Q: What does r²SCAN give for Mo-site V at the energy barrier top for 1/2[11-1] shear on (112) in Mo [Im-3m] (remark: not checked against measurements)?
A: The E_seg at the site nearest the fault plane, negative for binding is 0.117 eV and the ΔE_seg (most favorable site near the fault, negative = segregation favored) is 0.070 eV.

Q: What does rev-vdW-DF2 give for the reaction cyclo[C(CH2CH3)(Si)CHCHCHCH]* → (EtCp)* + Si* on Si-terminated CoSi2(111) (remark: not checked against measurements)?
A: The Δ_rE for separately adsorbed species is 0.03 eV.

Q: What does HSE06-D3(BJ)//r2SCAN+rVV10 give for an inhibitor layer of butanal (bound by butanal → C4H8O*) on Cu2O(100) with a bridging OH density of 5.6 nm⁻², as a model of the native oxide on Cu (1.43 nm² cell) (remark: r2SCAN+rVV10 missed its lab check on layers' densities and losses; sensitive to the site; this layer may not form)?
A: The stepwise reaction energy per added molecule for a coverage increase from 4.2 to 4.9 molecules/nm² is -0.17 eV and the stepwise reaction energy per added molecule for a coverage increase from 4.9 to 5.6 molecules/nm² is 0.23 eV.

Q: What does r2SCAN on HSE06 geometries give for Al on Hf's site next to a vacancy of O in monoclinic HfO2 [P21/c] (charge +2, spin 1/2, on the O site with 3 Hf at a mean 2.08 Å, about C1 symmetry, nucleus: O with 3 Hf at 2.06 to 2.15 Å, 2.73 Å from the atom with the most spin)?
A: The electric quadrupole interaction constant eQV_zz/h of O-17 is -0.99 MHz and the local spin population from Voronoi analysis is 0.028 electrons.

Q: What does CCSD(T)//ωB97X-D3(BJ) give for the gas-phase dissociative electron attachment e⁻ + SiMe3Et → SiMe3 + C2H5⁻ (remark: not checked against measurements)?
A: The thermochemical threshold at 0 K is 4.00 eV.

Task: estimate the r2SCAN+rVV10 result for the reaction Hf(NEtMe)4 → Hf(NEtMe)3* + NEtMe* (dissociative adsorption) on bare α-quartz SiO2(0001), closed by siloxane bridges (1.44 nm² cell) (remark: not checked against measurements; may be largely strain).
Answer: energy of reaction, from isolated reactants to product 2.43 eV

Task: estimate the r²SCAN result for an In atom (bonded to 6 O; 2.57 Å from the defect) at interstitial H (charge +1; as a hydroxyl; nearest metals In at 2.6 Å, In at 2.6 Å, Zn at 2.8 Å, Ga at 3.0 Å and Ga at 3.0 Å) in amorphous InGaZnO4 of low density (5.53 g/cm³) (remark: not checked against measurements; a learned potential made the glass; without the cell's charged background, about 0.2 eV higher per unit of positive charge; with the core hole its sign may differ).
Answer: In 1s XPS binding energy shift (initial-state approximation) referenced to the mean of all In sites in the defect-free film 0.22 eV and initial-state contribution to the In 1s binding energy shift, referenced to the same atom with no defect present 0.42 eV

Q: What does rev-vdW-DF2 give for the reaction SiBr3CH3* → SiBr2CH3* + Br* on Si-terminated Mo3Si(110) (remark: this method missed its lab check; an adsorbed state has a lower form, perhaps behind a barrier; DFT didn't follow the whole path)?
A: The activation energy (E_a) relative to the adsorbed reactant state is 0.18 eV.

Task: estimate the PBEsol ΔSCF on r2SCAN+rVV10 geometries result for an O atom (bonded to C, and to Ru of the surface; one of 2 alike) of intact adsorbed RuCpEt(CO)2 on adsorbate-free Ru(0001) (coverage 0.99 per nm²) (remark: not checked against measurements; at best metastable, as a reacted form is lower).
Answer: core-level O 1s binding-energy shift (relative to O bonded to C in gaseous RuCpEt(CO)2, after adding the adsorbate-free surface's work function) -2.62 eV

Task: estimate the HSE06 on r2SCAN+rVV10 geometries result for monoclinic ZrO2 (P21/c) missing 1.56% of its O atoms, with the resulting vacancies uncompensated (stress-free, Zr32O63 cell) (remark: not checked against measurements).
Answer: highest occupied level relative to that of the polar Pca2_1 phase, aligned at the anions -0.06 eV and conduction band edge relative to that of the polar Pca21 phase, with levels aligned at the anions -0.19 eV

Task: estimate the ωB97M-V/SMD//B3LYP-D4 with no outer waters result for the formation of [SiO2F(OH)]²⁻ from [SiO2(OH)2]²⁻ and HF in aqueous solution with release of H2O (remark: not checked against measurements, and ωB97M-V/SMD's mean absolute error on binding constants is 8.1 log units).
Answer: decimal logarithm of the equilibrium constant K at 25 °C 10.4 and ΔG° of reaction at 25 °C -59.3 kJ mol⁻¹

Q: What does ωB97M-V/SMD//B3LYP-D4 give for aqueous-phase Si–O bond scission in the SiO2 cluster model Si(OH)2F-OSiH3 by HF in the presence of acetic acid (3 further explicit waters, etchant at 1 mol/L, its parts already together, associative path) (remark: this method missed its lab check)?
A: The ΔG‡ at 25 °C (maximum rise in G from the reactants or any prior minimum) is 42.2 kJ mol⁻¹ and the log10 of the pseudo-first-order Eyring rate constant per bond in s⁻¹ at 25 °C and 1 mol/L preassociated etchant is 5.4.